{"formula": "La3NiWO6S3", "sg": "P63/m", "xc": "r2SCAN", "Fermi-level DOS including spin-orbit effects [per eV per atom]": 0.09, "spin-orbit-corrected cohesive energy E_coh [eV/atom]": 6.20}
{"formula": "Ni4ZnSb", "sg": "C2/m", "xc": "r2SCAN", "Fermi-level DOS including spin-orbit effects [per eV per atom]": 0.62}
{"formula": "Ta2V3Cu", "sg": "P63/mmc", "xc": "r2SCAN", "Fermi-level DOS including spin-orbit effects [per eV per atom]": 0.83, "spin-orbit-corrected cohesive energy E_coh [eV/atom]": 5.52}
{"formula": "Zr3Ir2PdZnIn2", "sg": "Amm2", "xc": "r2SCAN", "Fermi-level DOS including spin-orbit effects [per eV per atom]": 0.62}
{"formula": "Bi2AsS", "sg": "R-3m", "xc": "r2SCAN+rVV10", "Fermi-level DOS including spin-orbit effects [per eV per atom]": 0.42}
{"formula": "Y3In3TiTe8", "sg": "R-3m", "xc": "r2SCAN+rVV10", "Fermi-level DOS including spin-orbit effects [per eV per atom]": 0.13}
{"formula": "YPt2Sn", "sg": "P21/m", "xc": "r2SCAN", "Fermi-level DOS including spin-orbit effects [per eV per atom]": 0.37}
{"formula": "Y12Cu5Sn", "sg": "Immm", "xc": "r2SCAN", "Fermi-level DOS including spin-orbit effects [per eV per atom]": 0.72}
{"formula": "HfZr5Al2", "sg": "Pbam", "xc": "r2SCAN", "Fermi-level DOS including spin-orbit effects [per eV per atom]": 0.71, "spin-orbit-corrected cohesive energy E_coh [eV/atom]": 5.44}
{"formula": "Mg2Ir2In", "sg": "P4/mbm", "xc": "r2SCAN", "Fermi-level DOS including spin-orbit effects [per eV per atom]": 0.22}
{"formula": "Ba6IrF", "sg": "R-3", "xc": "r2SCAN", "Fermi-level DOS including spin-orbit effects [per eV per atom]": 0.53}
{"formula": "Ta3Ga2", "sg": "P4/mbm", "xc": "r2SCAN", "Fermi-level DOS including spin-orbit effects [per eV per atom]": 0.31}